Relaxed structures from a DFT study of Ta(CH3)3Cl adsorbed on Al-terminated Al3Ta(110) precovered with 2.9 C2H5 per nm²

They can include metastable forms and reference structures, such as a clean host or a free molecule. Learned potentials proposed many of the starting structures, and made any amorphous part.

A slab (Al66C11ClH29Ta19), relaxed in rev-vdW-DF2 with the first 48 atoms held:
126
Lattice="10.8783 0 0 -2.7196 12.8247 0 0 0 25" pbc="T T F"
Al 1.36 2.138 6
Al 4.079 2.138 6
Al 6.799 2.138 6
Al 9.518 2.138 6
Al -1.36 6.412 6
Al 1.36 6.412 6
Al 4.079 6.412 6
Al 6.799 6.412 6
Al -1.36 10.687 6
Al 1.36 10.687 6
Al 4.079 10.687 6
Al 6.799 10.687 6
Al 0 0 7.36
Ta 2.72 0 7.36
Al 5.439 0 7.36
Ta 8.159 0 7.36
Ta 0 4.275 7.36
Al 2.72 4.275 7.36
Ta 5.439 4.275 7.36
Al 8.159 4.275 7.36
Al 0 8.55 7.36
Ta 2.72 8.55 7.36
Al 5.439 8.55 7.36
Ta 8.159 8.55 7.36
Al 1.36 2.138 8.72
Al 4.079 2.138 8.72
Al 6.799 2.138 8.72
Al 9.518 2.138 8.72
Al -1.36 6.412 8.72
Al 1.36 6.412 8.72
Al 4.079 6.412 8.72
Al 6.799 6.412 8.72
Al -1.36 10.687 8.72
Al 1.36 10.687 8.72
Al 4.079 10.687 8.72
Al 6.799 10.687 8.72
Ta 0 0 10.079
Al 2.72 0 10.079
Ta 5.439 0 10.079
Al 8.159 0 10.079
Al 0 4.275 10.079
Ta 2.72 4.275 10.079
Al 5.439 4.275 10.079
Ta 8.159 4.275 10.079
Ta 0 8.55 10.079
Al 2.72 8.55 10.079
Ta 5.439 8.55 10.079
Al 8.159 8.55 10.079
Al 1.363 2.139 11.346
Al 6.803 2.138 11.431
Al 9.521 2.142 11.418
Al 1.376 6.413 11.37
Al 6.804 6.413 11.373
Al -1.377 10.68 11.355
Al 4.066 10.683 11.409
Al 6.783 10.686 11.439
Al 4.082 2.143 11.479
Al -1.354 6.413 11.49
Al 4.096 6.418 11.503
Al 1.344 10.681 11.475
Ta 5.499 4.256 12.749
Ta -0.047 12.822 12.742
Ta 8.144 0.001 12.792
Ta 0.043 4.263 12.757
Ta 2.71 8.562 12.751
Ta 8.137 8.574 12.762
Al 10.864 0.007 12.919
Al 5.376 0.021 13.016
Al 2.788 4.312 12.973
Al 8.21 4.287 13.034
Al -0.018 8.517 12.959
Al 5.415 8.546 13.062
Al 1.4 2.14 13.907
Al -1.382 10.696 13.944
Al 1.392 6.424 13.969
Al 6.802 6.404 13.958
Al 9.592 2.187 14.149
Al 4.024 10.66 14.097
Al 6.832 2.167 14.181
Al 6.795 10.689 14.196
Al 4.065 2.243 14.333
Al 1.293 10.627 14.286
Al -1.343 6.405 14.355
Al 4.1 6.391 14.379
Ta 8.275 0.103 15.445
H 0.136 0.85 16.221
C 0.656 10.293 16.203
C 10.032 1.346 16.269
C 6.861 1.77 16.34
C 3.539 2.515 16.285
H 2.686 3.224 16.271
H 0.948 8.135 16.349
H -0.454 10.264 16.26
C 6.983 11.21 16.311
H 10.226 2.434 16.357
H 6.86 2.877 16.386
C 9.465 6.383 16.379
C 4.184 6.455 16.4
H 6.903 10.111 16.433
Cl 3.784 11.511 16.449
H 8.034 11.487 16.488
H 2.413 0.656 16.567
H 5.868 1.416 16.641
H 8.84 4.298 16.609
H 7.492 5.445 16.645
H 6.083 7.535 16.632
H 4.658 8.588 16.6
H 4.592 5.485 16.736
H 9.142 7.386 16.714
H 0.935 11.218 16.738
H 4.353 3.075 16.777
H -0.391 6.237 16.769
H 3.157 6.516 16.805
C 1.223 9.054 16.891
H 2.323 9.082 16.929
C 8.543 5.304 16.956
C 5.027 7.61 16.953
C 3.167 1.269 17.091
H 4.035 0.608 17.249
H 7.54 1.51 17.183
H 6.403 11.562 17.193
H 9.607 1.102 17.27
H 0.853 8.944 17.925
H 2.762 1.517 18.088
H 8.551 5.285 18.059
H 5.027 7.642 18.057

A slab (Al66C11ClH29Ta19), relaxed in rev-vdW-DF2 with the first 48 atoms held:
126
Lattice="10.8783 0 0 -2.7196 12.8247 0 0 0 25" pbc="T T F"
Al 1.36 2.138 6
Al 4.079 2.138 6
Al 6.799 2.138 6
Al 9.518 2.138 6
Al -1.36 6.412 6
Al 1.36 6.412 6
Al 4.079 6.412 6
Al 6.799 6.412 6
Al -1.36 10.687 6
Al 1.36 10.687 6
Al 4.079 10.687 6
Al 6.799 10.687 6
Al 0 0 7.36
Ta 2.72 0 7.36
Al 5.439 0 7.36
Ta 8.159 0 7.36
Ta 0 4.275 7.36
Al 2.72 4.275 7.36
Ta 5.439 4.275 7.36
Al 8.159 4.275 7.36
Al 0 8.55 7.36
Ta 2.72 8.55 7.36
Al 5.439 8.55 7.36
Ta 8.159 8.55 7.36
Al 1.36 2.138 8.72
Al 4.079 2.138 8.72
Al 6.799 2.138 8.72
Al 9.518 2.138 8.72
Al -1.36 6.412 8.72
Al 1.36 6.412 8.72
Al 4.079 6.412 8.72
Al 6.799 6.412 8.72
Al -1.36 10.687 8.72
Al 1.36 10.687 8.72
Al 4.079 10.687 8.72
Al 6.799 10.687 8.72
Ta 0 0 10.079
Al 2.72 0 10.079
Ta 5.439 0 10.079
Al 8.159 0 10.079
Al 0 4.275 10.079
Ta 2.72 4.275 10.079
Al 5.439 4.275 10.079
Ta 8.159 4.275 10.079
Ta 0 8.55 10.079
Al 2.72 8.55 10.079
Ta 5.439 8.55 10.079
Al 8.159 8.55 10.079
Al 1.349 2.143 11.344
Al 6.789 2.143 11.434
Al 9.505 2.142 11.415
Al -1.357 6.409 11.369
Al 4.095 6.414 11.38
Al -1.36 10.684 11.353
Al 4.08 10.682 11.409
Al 6.797 10.684 11.436
Al 4.07 2.145 11.477
Al 1.371 6.41 11.492
Al 6.805 6.41 11.506
Al 1.36 10.681 11.483
Ta 2.674 0.003 12.739
Ta 8.147 0.002 12.793
Ta -0.019 4.259 12.754
Ta 5.437 4.256 12.758
Ta 2.771 8.554 12.751
Ta 8.198 8.57 12.758
Al 8.145 12.822 12.919
Al 2.711 4.316 12.969
Al 8.135 4.295 13.047
Al 0.055 8.528 12.958
Al 2.66 12.812 13.017
Al 5.492 8.544 13.061
Al 1.367 2.136 13.921
Al -1.352 10.697 13.924
Al -1.346 6.422 13.96
Al 4.114 6.406 13.975
Al 9.564 2.184 14.121
Al 4.051 10.649 14.083
Al 6.805 2.158 14.196
Al 6.824 10.684 14.201
Al 4.038 2.197 14.288
Al 1.326 10.597 14.342
Al 6.819 6.422 14.383
Al 1.385 6.461 14.368
Ta 8.282 0.092 15.449
H 0.141 0.852 16.201
C 3.483 2.436 16.243
H -0.091 9.51 16.213
C 10.027 1.326 16.287
H 2.383 2.324 16.338
C 0.726 10.258 16.261
C 6.978 11.189 16.312
C 6.909 1.786 16.358
H 10.192 2.419 16.363
H 7.009 2.886 16.43
H 3.538 4.614 16.381
C 1.255 6.39 16.387
C 6.869 6.443 16.407
Cl 3.795 11.51 16.45
H 6.859 10.096 16.453
H 8.035 11.436 16.496
H -0.421 4.997 16.611
H -0.49 12.06 16.559
H 5.893 1.506 16.663
H 1.163 4.229 16.727
H 6.866 5.389 16.742
H 0.69 7.296 16.677
H 8.093 8.244 16.684
H 3.875 1.546 16.771
H 2.268 6.537 16.802
H 9.003 6.741 16.81
H 5.903 6.86 16.751
H 1.565 9.733 16.754
C 3.923 3.733 16.919
H 5.018 3.836 16.934
C 0.606 5.142 16.989
C 8.031 7.205 17.05
C 0.282 11.467 17.084
H 7.562 1.442 17.193
H 6.404 11.575 17.184
H 9.651 1.071 17.304
H 1.122 12.153 17.273
H 3.566 3.806 17.961
H 0.549 5.189 18.091
H -0.132 11.177 18.065
H 7.959 7.242 18.151

A slab (Al66C11ClH29Ta19), relaxed in rev-vdW-DF2 with the first 48 atoms held:
126
Lattice="10.8783 0 0 -2.7196 12.8247 0 0 0 25" pbc="T T F"
Al 1.36 2.138 6
Al 4.079 2.138 6
Al 6.799 2.138 6
Al 9.518 2.138 6
Al -1.36 6.412 6
Al 1.36 6.412 6
Al 4.079 6.412 6
Al 6.799 6.412 6
Al -1.36 10.687 6
Al 1.36 10.687 6
Al 4.079 10.687 6
Al 6.799 10.687 6
Al 0 0 7.36
Ta 2.72 0 7.36
Al 5.439 0 7.36
Ta 8.159 0 7.36
Ta 0 4.275 7.36
Al 2.72 4.275 7.36
Ta 5.439 4.275 7.36
Al 8.159 4.275 7.36
Al 0 8.55 7.36
Ta 2.72 8.55 7.36
Al 5.439 8.55 7.36
Ta 8.159 8.55 7.36
Al 1.36 2.138 8.72
Al 4.079 2.138 8.72
Al 6.799 2.138 8.72
Al 9.518 2.138 8.72
Al -1.36 6.412 8.72
Al 1.36 6.412 8.72
Al 4.079 6.412 8.72
Al 6.799 6.412 8.72
Al -1.36 10.687 8.72
Al 1.36 10.687 8.72
Al 4.079 10.687 8.72
Al 6.799 10.687 8.72
Ta 0 0 10.079
Al 2.72 0 10.079
Ta 5.439 0 10.079
Al 8.159 0 10.079
Al 0 4.275 10.079
Ta 2.72 4.275 10.079
Al 5.439 4.275 10.079
Ta 8.159 4.275 10.079
Ta 0 8.55 10.079
Al 2.72 8.55 10.079
Ta 5.439 8.55 10.079
Al 8.159 8.55 10.079
Al 1.349 2.136 11.347
Al 9.512 2.132 11.421
Al 6.8 2.151 11.426
Al 4.088 6.415 11.371
Al 9.51 6.409 11.376
Al 1.369 10.69 11.353
Al 4.083 10.691 11.411
Al 6.798 10.673 11.436
Al 4.071 2.154 11.471
Al 1.36 6.411 11.487
Al 6.8 6.412 11.509
Al -1.352 10.668 11.466
Ta 2.717 0.004 12.735
Ta 5.429 4.263 12.75
Ta 8.156 -0.001 12.793
Ta -0.022 4.255 12.76
Ta 2.739 8.574 12.752
Ta 8.172 8.558 12.761
Al 5.413 0.088 12.979
Al 2.707 4.298 12.956
Al 8.132 4.296 13.041
Al 0.016 8.526 12.973
Al -2.697 12.742 12.967
Al 5.471 8.543 13.068
Al 1.354 2.124 13.921
Al 1.359 10.713 13.945
Al 4.096 6.402 13.963
Al 9.507 6.427 13.974
Al 9.549 2.152 14.115
Al 4.038 10.657 14.091
Al 6.801 2.192 14.199
Al 6.804 10.677 14.214
Al 4.035 2.214 14.288
Al 1.369 6.398 14.342
Al -1.317 10.629 14.266
Al 6.795 6.404 14.379
Ta 8.189 0.083 15.454
H 0.077 0.727 16.198
C 3.521 2.507 16.243
H 2.665 3.21 16.236
C -0.67 10.434 16.205
C 9.977 1.218 16.317
H 0.43 10.571 16.285
C 6.841 1.796 16.355
H 10.164 2.307 16.399
H 6.828 2.904 16.381
C 1.503 6.31 16.361
C 6.801 6.286 16.4
H -0.617 8.267 16.374
C 6.772 11.124 16.355
Cl 3.604 11.516 16.39
H 6.611 10.032 16.451
H 2.336 0.705 16.575
H 8.27 4.67 16.649
H 1.903 5.304 16.587
H 5.86 1.446 16.695
H 4.341 3.075 16.719
H 5.917 5.692 16.698
H 3.407 7.342 16.712
H -1.066 11.318 16.739
H 7.806 11.343 16.65
H 0.477 6.314 16.77
H 8.959 6.293 16.787
H 6.63 7.305 16.796
H 2.001 8.406 16.777
H 8.727 8.971 16.887
C -1.061 9.129 16.895
C 8.066 5.688 17.025
C 2.351 7.392 17.034
H 3.999 0.546 17.12
C 3.161 1.259 17.051
H 7.558 1.566 17.175
H 6.129 11.498 17.183
H 9.621 0.953 17.339
H -0.72 9.087 17.944
H 2.848 1.501 18.082
H 8.012 5.627 18.126
H 2.343 7.305 18.134

A slab (Al66C11ClH29Ta19), relaxed in rev-vdW-DF2 with the first 48 atoms held:
126
Lattice="10.8783 0 0 -2.7196 12.8247 0 0 0 25" pbc="T T F"
Al 1.36 2.138 6
Al 4.079 2.138 6
Al 6.799 2.138 6
Al 9.518 2.138 6
Al -1.36 6.412 6
Al 1.36 6.412 6
Al 4.079 6.412 6
Al 6.799 6.412 6
Al -1.36 10.687 6
Al 1.36 10.687 6
Al 4.079 10.687 6
Al 6.799 10.687 6
Al 0 0 7.36
Ta 2.72 0 7.36
Al 5.439 0 7.36
Ta 8.159 0 7.36
Ta 0 4.275 7.36
Al 2.72 4.275 7.36
Ta 5.439 4.275 7.36
Al 8.159 4.275 7.36
Al 0 8.55 7.36
Ta 2.72 8.55 7.36
Al 5.439 8.55 7.36
Ta 8.159 8.55 7.36
Al 1.36 2.138 8.72
Al 4.079 2.138 8.72
Al 6.799 2.138 8.72
Al 9.518 2.138 8.72
Al -1.36 6.412 8.72
Al 1.36 6.412 8.72
Al 4.079 6.412 8.72
Al 6.799 6.412 8.72
Al -1.36 10.687 8.72
Al 1.36 10.687 8.72
Al 4.079 10.687 8.72
Al 6.799 10.687 8.72
Ta 0 0 10.079
Al 2.72 0 10.079
Ta 5.439 0 10.079
Al 8.159 0 10.079
Al 0 4.275 10.079
Ta 2.72 4.275 10.079
Al 5.439 4.275 10.079
Ta 8.159 4.275 10.079
Ta 0 8.55 10.079
Al 2.72 8.55 10.079
Ta 5.439 8.55 10.079
Al 8.159 8.55 10.079
Al 4.077 2.132 11.353
Al 6.79 2.131 11.436
Al 9.507 2.15 11.416
Al -1.36 6.41 11.377
Al 4.081 6.413 11.373
Al -1.356 10.691 11.351
Al 4.089 10.674 11.402
Al 6.809 10.695 11.444
Al 1.357 2.157 11.478
Al 1.359 6.412 11.495
Al 6.801 6.412 11.499
Al 1.359 10.672 11.472
Ta 2.719 0.004 12.745
Ta 2.767 8.55 12.736
Ta 5.41 4.245 12.756
Ta -0.052 4.276 12.752
Ta 8.196 8.578 12.761
Ta 5.434 12.82 12.791
Al 0.026 0.095 12.982
Al 2.671 4.316 12.977
Al 0.052 8.517 12.958
Al 2.694 12.729 12.977
Al 8.111 4.296 13.054
Al 5.492 8.537 13.052
Al 4.071 2.119 13.919
Al -1.354 10.704 13.919
Al -1.357 6.415 13.97
Al 4.091 6.417 13.961
Al 9.532 2.188 14.124
Al 4.051 10.601 14.083
Al 6.78 2.145 14.187
Al 6.823 10.702 14.198
Al 1.408 2.278 14.345
Al 1.326 10.581 14.32
Al 1.369 6.437 14.376
Al 6.799 6.42 14.383
Ta 8.183 0.057 15.449
H 3.298 4.223 16.213
H -0.178 9.659 16.244
C 0.678 10.364 16.244
C 6.616 1.61 16.313
C 1.817 2.604 16.326
C 6.989 11.23 16.306
C 9.757 1.381 16.366
H 9.911 2.477 16.385
H 6.564 2.712 16.423
C 6.805 6.421 16.405
C 1.356 6.556 16.392
H -0.49 12.209 16.43
H -0.132 0.917 16.466
H 5.604 1.206 16.457
H 4.007 2.623 16.463
H 6.913 10.135 16.467
Cl 3.824 11.32 16.456
H 8.041 11.52 16.453
H 2.929 8.064 16.64
H 0.988 3.239 16.684
C 3.14 3.259 16.72
H 6.484 5.413 16.729
H 5.996 7.105 16.725
H 0.508 7.216 16.657
H 1.095 5.558 16.788
H 8.933 6.106 16.837
H 8.463 7.812 16.756
H 1.481 9.833 16.783
H 1.728 1.639 16.855
H 3.495 6.403 16.866
C 2.64 7.08 17.044
C 0.296 11.654 16.973
C 8.12 6.814 17.083
H 1.154 12.341 17.056
H 7.184 1.312 17.221
H 6.432 11.615 17.188
H 9.239 1.207 17.337
H 3.206 3.44 17.808
H -0.074 11.464 17.996
H 2.545 7.186 18.139
H 8.043 6.837 18.183

A slab (Al66C8H20Ta18), relaxed in rev-vdW-DF2 with the first 48 atoms held:
112
Lattice="10.8783 0 0 -2.7196 12.8247 0 0 0 25" pbc="T T F"
Al 1.36 2.138 6
Al 4.079 2.138 6
Al 6.799 2.138 6
Al 9.518 2.138 6
Al -1.36 6.412 6
Al 1.36 6.412 6
Al 4.079 6.412 6
Al 6.799 6.412 6
Al -1.36 10.687 6
Al 1.36 10.687 6
Al 4.079 10.687 6
Al 6.799 10.687 6
Al 0 0 7.36
Ta 2.72 0 7.36
Al 5.439 0 7.36
Ta 8.159 0 7.36
Ta 0 4.275 7.36
Al 2.72 4.275 7.36
Ta 5.439 4.275 7.36
Al 8.159 4.275 7.36
Al 0 8.55 7.36
Ta 2.72 8.55 7.36
Al 5.439 8.55 7.36
Ta 8.159 8.55 7.36
Al 1.36 2.138 8.72
Al 4.079 2.138 8.72
Al 6.799 2.138 8.72
Al 9.518 2.138 8.72
Al -1.36 6.412 8.72
Al 1.36 6.412 8.72
Al 4.079 6.412 8.72
Al 6.799 6.412 8.72
Al -1.36 10.687 8.72
Al 1.36 10.687 8.72
Al 4.079 10.687 8.72
Al 6.799 10.687 8.72
Ta 0 0 10.079
Al 2.72 0 10.079
Ta 5.439 0 10.079
Al 8.159 0 10.079
Al 0 4.275 10.079
Ta 2.72 4.275 10.079
Al 5.439 4.275 10.079
Ta 8.159 4.275 10.079
Ta 0 8.55 10.079
Al 2.72 8.55 10.079
Ta 5.439 8.55 10.079
Al 8.159 8.55 10.079
Al 1.365 2.136 11.392
Al 6.801 2.138 11.392
Al 9.521 2.142 11.407
Al 1.37 6.415 11.368
Al 6.805 6.412 11.371
Al -1.37 10.69 11.393
Al 4.069 10.683 11.388
Al 6.787 10.682 11.411
Al 4.082 2.133 11.497
Al -1.348 6.424 11.488
Al 4.084 6.403 11.497
Al 1.349 10.69 11.498
Ta 5.496 4.264 12.746
Ta 2.714 8.548 12.748
Ta 2.671 0.003 12.752
Ta 8.144 -0.001 12.789
Ta 0.036 4.283 12.762
Ta 8.135 8.553 12.764
Al 5.392 0.009 13.023
Al 10.85 0.003 12.974
Al 2.78 4.257 13.024
Al 8.208 4.317 12.982
Al 5.413 8.492 13.001
Al -0.01 8.573 13.022
Al 1.348 2.113 14.003
Al 6.818 2.175 14.004
Al 1.388 6.428 13.964
Al 6.799 6.394 13.966
Al 4.067 10.642 14.002
Al -1.396 10.717 14.011
Al 6.784 10.676 14.047
Al 9.535 2.16 14.05
Al -1.345 6.405 14.345
Al 4.082 2.138 14.377
Al 4.096 6.378 14.366
Al 1.337 10.734 14.355
C 4.081 2.14 16.393
C 4.083 6.431 16.387
C 9.475 6.352 16.366
C 1.384 10.687 16.376
H 9.48 4.174 16.601
H 7.856 4.885 16.601
H 1.463 8.507 16.588
H 4.023 8.614 16.593
H 4.744 1.313 16.709
H 4.58 3.073 16.71
H 4.695 5.583 16.742
H 8.881 7.221 16.701
H 5.657 7.933 16.67
H -0.171 9.178 16.705
H 2.417 10.888 16.714
H 0.774 11.535 16.736
H 2.198 1.08 16.766
H 2.052 2.853 16.817
H 3.056 6.242 16.751
H -0.381 6.508 16.753
C 8.896 5.051 16.931
C 4.608 7.753 16.96
C 0.883 9.367 16.968
C 2.715 2.007 17.072
H 8.892 5.042 18.034
H 4.565 7.777 18.062
H 0.953 9.347 18.068
H 2.79 1.984 18.173
